We ran HSE06@PBE on the (11-20) surface of Al2PAs (R3m) (5.9 Å film) and found that its EA is 4.91 eV.
When ZrN (Fm-3m) is measured, the work function is 3.9 eV. We ran PBE on a (10-10)-oriented surface of ZrN (zirconium(III) nitride) (P63/mmc, hexagonal) (5.5 Å thick layer) and found that its work function Φ is 3.40 eV.
We ran HSE06@PBE on a neutral Ge-on-Si antisite defect in ordered Ge0.5Si0.5O2 (P21, monoclinic) (24 atoms per supercell) and found that its theoretical width of the largest electronic gap close to E_F is 5.655 eV and its theoretical E_LUMO − E_HOMO is 5.655 eV.
When a (010)-oriented surface of ordered Mg0.25Zn0.75O (Cm, monoclinic) (8.1 Å thick layer) is calculated with r2SCAN (remark: doubtful: it includes the strain energy of another functional's geometry), the surface energy is 1.26 J/m^2.